* SiHF3 (Cmm2): optB86b-vdW net magnetization 0.00 μB per atom
* KBaYWO6 (F-43m): r²SCAN net magnetization 0.00 μB per atom